DFT results

formula	case	method	remark	result
free-standing (111) slab of polar orthorhombic (Pca21) HfO<sub>2</sub> with 5 cation layers	polar axis along c, 4 O per surface replaced by 2 F each, per 45 Å² cell	r2SCAN+rVV10	not checked against measurements	avg. bond length (cation layer no. 1 from the +P surface) 2.083 Å; avg. bond length (cation layer no. 2 from the +P surface) 2.125 Å; avg. bond length (cation layer no. 3 from the +P surface) 2.122 Å; avg. bond length (cation layer no. 4 from the +P surface) 2.104 Å; avg. bond length (cation layer no. 5 from the +P surface) 2.090 Å
hydroxylated rutile SnO<sub>2</sub>(110) with 4.7 on-top OH and 4.7 bridging OH per square nanometre	reaction O-H* + MoO2Cl2 → O-MoO2Cl* + HCl (first ligand exchange), 1.29 nm² surface cell	transition-state theory on HSE06-D3(BJ)//r2SCAN+rVV10	r2SCAN+rVV10 missed its lab check on barriers; sensitive to the slab's thickness	log₁₀ of the rate of crossing the barrier from the gas, per free site, in s⁻¹, at p = 1 Torr and T = 300 °C 4.2; log₁₀ of the rate of crossing the barrier from the gas, per free site, in s⁻¹, at p = 1 Torr and T = 400 °C 3.7; common logarithm of the rate constant in s⁻¹ for the adsorbed reactant to cross the barrier at 100 °C 4.6; common logarithm of the rate constant in s⁻¹ for the adsorbed reactant to cross the barrier at 200 °C 6.5; common logarithm of the rate constant in s⁻¹ for the adsorbed reactant to cross the barrier at 300 °C 7.7; common logarithm of the rate constant in s⁻¹ for the adsorbed reactant to cross the barrier at 400 °C 8.6
InGaZnO<sub>4</sub> in the amorphous state	Zn atom (bonded to 4 O; 3.45 Å from the defect) at an O vacancy (charge 0; the missing O was bonded to 2 In and 2 Zn; nearest metals In at 1.7 Å, Zn at 1.8 Å, In at 2.4 Å, Ga at 3.0 Å and Zn at 3.5 Å)	HSE06 on r2SCAN geometries	such values missed their lab check; a learned potential made the glass; includes a lasting rearrangement of the glass	C_Q (e²qQ/h) of ⁶⁷Zn 36.6 MHz
S atom elimination from FeS<sub>2</sub> upon gas-phase electron capture to leave the FeS⁻ anion	-	B2GP-PLYP-D3(BJ)//ωB97X-D3(BJ)	not checked against measurements; a ground state's spin is unsure	thermochemical threshold E<sub>th</sub>(0 K) 0.96 eV